Computed values

Q: What does r2SCAN+rVV10 on rev-vdW-DF2 geometries give for an ordered monolayer of the carboxylic acid C3H6O2 (R-COOH → RCOO* + H*, R = ethyl, H* on a surface anion) on unfunctionalized AlN(10-10) (remark: this kind of calculation missed its lab check)?
A: The packing density with the lowest energy per molecule (out of 2.59, 3.24 and 4.32) is 2.59 molecules/nm².

Task: estimate the DD-PBE0 on HSE06 geometries result for a defect pair of a manganese-on-gallium substitution and a boron-on-gallium substitution in α-gallium nitride (charge 0, spin 2, about C1 symmetry, nucleus: Ga with 4 N at 1.93 to 1.96 Å, 3.28 Å from the atom with the most spin).
Answer: quadrupole coupling eQVzz/h of ⁶⁹Ga 2.05 MHz and net spin on the atom (in its Voronoi cell) 0.011 electrons

Q: What does harmonic transition-state theory on rev-vdW-DF2 give for Si3H8* → SiH3SiHSiH3* + H* on Si-terminated Mo3Si(110) with 8.9 Si/nm² preadsorbed (1.35 nm² surface supercell) (remark: this method missed its lab check on clean surfaces' barriers; the barrier may be too low, as DFT didn't follow the whole path)?
A: The log10 of the forward rate constant in s⁻¹ (200 °C) is 10.0, the log10 of the forward rate constant in s⁻¹ (300 °C) is 10.3, the log10 of the forward rate constant in s⁻¹ (400 °C) is 10.5, the log10 of the backward rate constant in s⁻¹ (300 °C, per site at unit coverages) is 2.6 and the log10 of the reaction probability per collision from the gas (300 °C) is -1.1.

Task: estimate the HSE06 ΔSCF on r2SCAN+rVV10 geometries result for a C atom (bonded to H and 2 C; C-C 1.37 to 1.43 Å) of intact adsorbed Ru(EtCp)2 on clean Si0.5Ge0.5(100)-p(2×2) with buckled dimers (adsorption density 0.82 nm⁻²) (remark: its lab check passed, but had no case like this; one random arrangement of the alloy; partly dissociated, with a bond stretched by over 18%; less sure, as electrons probably drifted into a level that the hole pulls down).
Answer: core-level C 1s binding energy (from the vacuum level of the adsorbate-free surface, calibrated to one measured line) 289.18 eV

Task: estimate the HSE06 on r2SCAN geometries result for InP:Sn (F-43m, [Sn] = 1.2×10²¹ cm⁻³, 6.25% of the P sublattice) (periodically repeated neutral impurity, at the pure host's r2SCAN+rVV10 lattice constants, SOC not included) (remark: not checked against measurements; its carriers are neither clearly free nor bound; the valence band edge is ill-defined).
Answer: computed mean energy of the Sn p level in the gap (above the valence band edge) 0.09 eV, computed bottom of the Sn p level in the gap (above the valence band edge) 0.04 eV, computed top of the Sn p level in the gap (above the valence band edge) 0.18 eV, filling of the Sn p level in the gap 78 % and share on Sn of the Sn p level in the gap 25 %

Task: estimate the HISS result for an unsaturated bond on a C atom bonded to three Si atoms, close to the interface of SiO2 on the polar faces of 4H-SiC, model 2 (0.8 Å into the 4H-SiC from interface 2, the C face, (000-1), of 4H-SiC against SiO2, total charge 0, reaction: C• + H2 → C-H + H) (remark: one path at one site in one model; the start is hardly a minimum; the same calculation in HSE06 missed its lab check).
Answer: forward barrier 0.10 eV and reaction energy (final less initial state) -0.24 eV

Task: estimate the ωB97M-V/SMD//B3LYP-D4 result for F⁻-assisted aqueous H2O2 oxidation of Si-H in the Si(SiH3)F2-H model cluster of silicon (nonconcerted oxidation, 3 additional explicit H₂O, 1 M preformed etchant complex) (remark: this method missed its lab check).
Answer: Gibbs energy of the reactant complex relative to the separated reactants (25 °C) 14.7 kJ/mol, Gibbs energy of the first transition state relative to the separated reactants (Si-O forms and H transfer, 25 °C) 24.1 kJ/mol, Gibbs energy of the intermediate relative to the separated reactants (adduct, 25 °C) 3.1 kJ/mol, Gibbs energy of the second transition state relative to the separated reactants (Si-F forms, H-O forms, Si-H breaks, O-O breaks and H transfer, 25 °C) 63.4 kJ/mol and Gibbs energy of the product complex relative to the separated reactants (25 °C) -475.4 kJ/mol

Task: estimate the ωB97M-V//r2SCAN+rVV10 result for the ligand transfer F* + AlCl(CH3)2 → Cl* + AlF(CH3)2, which hands Cl to a top Zr atom (originally bonded to 6 F) on amorphous-state ZrF4 (surface unit cell of 1.39 nm²) (remark: r2SCAN+rVV10 missed its lab check on barriers; a higher saddle may lie on the way; a lower path may exist; one site of one small amorphous model).
Answer: activation barrier (from the adsorbed state) 0.52 eV, transition-state energy (relative to the separated reactants) -1.08 eV and reverse barrier (from the adsorbed products) 0.41 eV

Q: What does r2SCAN+rVV10//rev-vdW-DF2 give for the reaction CHC(O)CHC(O)O* + O* → CC(O)CHC(O)O* + OH* on Rh(100) (remark: not checked against measurements)?
A: The reaction energy (each species adsorbed separately) is 0.00 eV.

Q: What does r²SCAN give for aluminum- and titanium-doped Pca2_1 Hf0.5Zr0.5O2 with the two dopants on 6.25% and 3.12% of the cation sites respectively and 1.56% of the O sites vacant for charge compensation (unstressed, a single quasi-random Zr15Hf14Al2TiO63 supercell, uniform P reversal in which polar and spacer layers trade places) (remark: the same calculation in r2SCAN+rVV10 missed its lab check; real films switch at far lower fields)?
A: The intrinsic coercive field from the path's steepest slope (forward) is 7.5 MV/cm and the intrinsic coercive field from the path's steepest slope (backward) is 5.5 MV/cm.

Task: estimate the HSE06 on r2SCAN+rVV10 geometries result for polar orthorhombic (Pca21) HfO2 with Gd on 6.25% of the cation sites and compensating vacancies on 1.56% of the O sites ((001) film at +2% biaxial strain, one quasi-random Hf30Gd2O63 cell, uniform polarization reversal through the tetragonal structure) (remark: not checked against measurements; the tetragonal structure is distorted).
Answer: switching barrier 48.6 meV per formula unit

Q: What does HSE06 on r2SCAN+rVV10 geometries give for (Be, Sn)-codoped w-GaN with Be on 12.5% and Sn on 12.5% of cation sites (unstressed, one Ga36Be6Sn6N48 SQS, uniform polarity inversion across the flat-layer hexagonal state) (remark: not checked against measurements)?
A: The switching barrier is 409.9 meV per formula unit.

Task: estimate the CCSD(T)//ωB97X-D3(BJ) result for the gas-phase dissociative ionization e⁻ + Ge(allyl)Me3 → GeMe3⁺ + allyl + 2 e⁻ (remark: not checked against measurements).
Answer: thermochemical threshold energy at 0 K 9.21 eV

Task: estimate the r2SCAN ΔSCF on r2SCAN+rVV10 geometries result for a surface Ti atom (bonded to 3 O and 3 N, and to C of the adsorbate; 0.9 Å below the adsorbate-free surface's top heavy atom) beside intact adsorbed CF2 on fully oxygen-covered TiN(111), with the O adatoms extending the N sublattice and a third of them carrying H (adsorption density 1.08 nm⁻²) (remark: its lab check passed, but had no case like this; an idealized termination; at best metastable, as a reacted form is lower).
Answer: core-level Ti 2p3/2 binding-energy shift (relative to the substrate's own line) 0.23 eV, initial-state part of the Ti 2p3/2 shift (relative to the substrate's own line) 0.44 eV and final-state (screening) part of the Ti 2p3/2 shift (relative to the substrate's own line) -0.21 eV

Task: estimate the PBEsol on r2SCAN+rVV10 geometries result for a shorted capacitor of polar (Pca21) Hf0.5Zr0.5O2 (001) between Mo(110) electrodes (8 cation planes thick, ordered alloy, bcc Mo strained to fit the film, abrupt single-domain model, polarization counted from cubic fluorite, with Ru in place of the metal of the electrode's first plane at its top interface) (remark: not checked against measurements; an electrode reconstructed; such voltages were far off in lab checks, mostly with the wrong sign).
Answer: built-in voltage (top electron barrier minus bottom, at zero displacement field) 0.55 V

Task: estimate the rev-vdW-DF2 result for the surface reaction CH3OH(ads) → CH2OH(ads) + H(ads) on Cp-covered Ir(111) (1.9 Cp nm⁻²) (1.61 nm² surface supercell) (remark: not checked against measurements; the layer has a lower arrangement that the search missed).
Answer: reaction energy (each species adsorbed separately) -0.23 eV